Within rev-vdW-DF2, an ordered monolayer of the aminosilane C16H21NSi (O-H* + R-SiMe2(NMe2) → O-SiMe2R* + HNMe2, R = biphenyl-4-yl) on fully OH-capped 4H-SiC(0001) surface, one OH per topmost Si (remark: this kind of calculation missed its lab check; on the hexagonally stacked one of this polytype's two terraces; at one density or more, the reference surface relaxed to a lower form) is found to have a packing density with the lowest energy per molecule among 2.04, 2.44 and 3.05 of 2.04 molecules/nm². An ordered monolayer of the carboxylic acid C11H5F17O2 (R-COOH → RCOO* + H*, R = 1H,1H,2H,2H-perfluorodecyl, H* on a surface anion) on clean h-La2O3(0001) surface was studied in r2SCAN+rVV10 on rev-vdW-DF2 geometries (remark: this kind of calculation missed its lab check; at one density or more, includes a rearrangement of the surface), where its packing density with the lowest energy per molecule among 2.49, 2.99 and 3.74 equals 3.74 molecules/nm².